| formula | symmetry | method | result |
|---|---|---|---|
| VLiTeO6 | No. 163 | r2SCAN | average atomic basin volume of lithium from Bader analysis 3.7 Å³; average atomic basin volume of vanadium from Bader analysis 6.2 Å³; average atomic basin volume of tellurium from Bader analysis 8.6 Å³; average atomic basin volume of oxygen from Bader analysis 14.0 Å³ |
| Ti2RuIr | P4/mmm | r2SCAN | CIE 1976 lightness 79; CIELAB a* 1; CIE b* -3; CIELAB chroma C* 3 |
| Pd3NiY2Ge4 | No. 115 | r2SCAN | ρλ figure of merit along the worst transport axis 15.1 ×10⁻¹⁶ Ω m² |
| Mo8ZnO10 | No. 80 | r2SCAN+U | m_e* (DOS) 13 mₑ; 300 K effective density of conduction-band states N_C 1.1e+21 cm^-3; E(next same-spin CB) − E(lowest CB) 0.00 eV; effective hole mass 1.0 mₑ; m_h* (DOS) 3.9 mₑ; N_v at room temperature 1.9e+20 cm^-3 |
| SnPd6TeS | No. 107 | r2SCAN | elastic modulus c11 158 GPa; elastic modulus c12 102 GPa; elastic modulus c13 95.9 GPa; elastic modulus c33 150 GPa; elastic modulus c44 32.3 GPa; elastic modulus c66 41.0 GPa |
| ULa3Cs3S8 | No. 166 | r2SCAN+rVV10 | E above hull 24 meV per atom; cohesive energy of the solid 5.15 eV/atom; mass density 4.30 g/cc; formation energy with SOC -2.110 eV/atom |
| ordered BeI0.5Cl1.5 | No. 8 | r2SCAN+rVV10 | electron effective mass along b 0.61 mₑ; electron effective mass in a direction tilted 5 degrees from the perpendicular to the ab plane 0.64 mₑ; electron mass 5° off the a-axis 0.89 mₑ |
| Ga5Ru6Sc | No. 65 | r2SCAN | Drude plasma energy ħΩ_p 4.78 eV; v_F,rms 3.94 ×10⁵ m/s; product of resistivity and mean free path 9.61 ×10⁻¹⁶ Ω m²; minimum plasma frequency 4.41 eV; plasma frequency along the direction where it is highest 4.97 eV; ρ × λ (best axis) 8.79 ×10⁻¹⁶ Ω m² |